DFT results

amorphous gallium zinc oxide with an atomic Ga:Zn ratio of 5:1, O atom (bonded to 3 Ga; to 4 Ga without the defect; 2.32 Å from the defect) at an O vacancy (charge 0; the missing O was bonded to 2 Ga and 2 Zn; nearest metals Zn at 1.6 Å, Ga at 1.6 Å, Zn at 2.2 Å, Ga at 2.3 Å and Ga at 3.2 Å) by r2SCAN (remark: such values missed their lab check; a learned potential made the glass) → C_Q(¹⁷O) 5.50 MHz, η (EFG) 0.23
hydroxylated α-cristobalite SiO₂(101) (single silanols, 4.9 OH/nm²), Hf atom (in C8H12HfNO2; bonded to N, 2 O and 5 C, and to O of the surface) of the adsorbed product of the step O-Hf(C5H5)(NMe2)2* + HCOOH → O-Hf(C5H5)(NMe2)(O2CH)* + HNMe2 (earlier: HfCp(NMe2)3 binds at O-H and loses NMe2 as HNMe2), adsorbed at a surface density of 0.61 × 10¹⁴ per cm² by r2SCAN on r2SCAN+rVV10 geometries (remark: the product may have lower forms) → Bader effective charge of hafnium in the ground state 2.40 e, Bader charge on core-ionised Hf, counting the hole's positive charge 2.40 e, number of electrons gained by the adsorbate on core-hole formation from Bader analysis, which overestimates the charge transfer 0.18